compound  symmetry  system  theory  result
CoNiGe₂  Pmm2, #25  -  PBE  density of states N(E) averaged over approximately EF ± 0.2 eV 0.469 states/eV per atom; average electron speed at the Fermi level 3.329 10⁵ m/s; near-EF spin polarization -45.88 %; highest spin magnetic moment among all atomic sites 0.461 μ_B
Ti₂HfMoSi₄  Pmm2, #25  -  PBEsol  density of states N(E) averaged over approximately EF ± 0.2 eV 0.516 states/eV per atom
In2CO  P4/mmm  +2% biaxial strain in the (001) plane, other dimensions held  PBE+D4  density of states N(E) averaged over approximately EF ± 0.2 eV 0.171 states/eV per atom; average electron speed at the Fermi level 7.484 10⁵ m/s
RuMoCN  P6̄m2, #187  -  r2SCAN  density of states N(E) averaged over approximately EF ± 0.2 eV 0.676 states/eV per atom
TiSeS  P3̄m1, #164  -  LDA  density of states N(E) averaged over approximately EF ± 0.2 eV 0.288 states/eV per atom
HfWN₂  P4/mmm, #123  -  PBEsol  density of states N(E) averaged over approximately EF ± 0.2 eV 0.532 states/eV per atom; average electron speed at the Fermi level 6.303 10⁵ m/s
NbW₂Si₆  C222, #21  uniaxial [100] strain of +3%  PBEsol  density of states N(E) averaged over approximately EF ± 0.2 eV 0.248 states/eV per atom; E(ε) − E(0) 13.47 meV/atom; uniaxial normal stress (compression negative) 10.23 GPa
CuAl  P3m1  -  LDA  density of states N(E) averaged over approximately EF ± 0.2 eV 0.294 states/eV per atom
ordered Si₂.₅Ge₀.₅C₂  Cm, #8  uniaxial [100] strain of +1%  PBEsol  density of states N(E) averaged over approximately EF ± 0.2 eV 0.110 states/eV per atom; E(ε) − E(0) 1.104 meV/atom; uniaxial normal stress (compression negative) 3.336 GPa
MoAs (molybdenum monoarsenide)  I4₁md, #109  fixed TaAs cell  PBEsol  density of states N(E) averaged over approximately EF ± 0.2 eV 0.775 states/eV per atom; average electron speed at the Fermi level 3.229 10⁵ m/s
zinc-blende GaBi  F-43m  -  r2SCAN  density of states N(E) averaged over approximately EF ± 0.2 eV 0.055 states/eV per atom
In₂PbGeO₄  P3̄m1, #164  at 4 GPa  WC  density of states N(E) averaged over approximately EF ± 0.2 eV 0.365 states/eV per atom